When TiMoGe4 (space group F222, #22) is calculated with HSE06 hybrid DFT, the mean density of states in a window of roughly ±0.2 eV centred on E_F is 0.293 states/eV per atom. When TiCrMnAl(110) surface (space group F-43m, #216) (4.2 Å thick film) is calculated with rMS-RPBEl (remark: doubtful: it includes the strain energy of another functional's geometry), the surface energy is 1.99 J/m^2. We ran optB88-vdW on TlNbOBr4 (space group C2, #5) and found that its harmonic average of the effective mass of holes over crystal directions is 0.593 mₑ. When a (11-20) film of NiF3 (about 10 Å thick) is calculated with HSE06 hybrid DFT, the EA is 8.76 eV. We ran HSE06 hybrid DFT on Sc3FeIn3Ge2 (space group P-62m, #189) and found that its mean density of states in a window of roughly ±0.2 eV centred on E_F is 0.199 states/eV per atom. When TiNb2Mo3(101) surface (space group P4/mmm, #123) (12.0 Å thick film) is calculated with MS-B86bl, the vacuum work function is 3.48 eV. When a platinum-on-niobium substitution (Pt_Nb) in Nb3S4 (space group P6_3/m, #176) (substitution level 1/12) is calculated with r2SCAN meta-GGA, the mean density of states in a window of roughly ±0.4 eV centred on E_F is 0.364 states/eV per atom. When Al substituting for Mn (site 2 of 2) in α-MnMoO4 (space group C2/m) (25% Al) is calculated with r2SCAN meta-GGA (remark: not the ground state), the total magnetic moment per cell is 16 μB and the largest single-site spin moment (m_max) is 4.211 μB.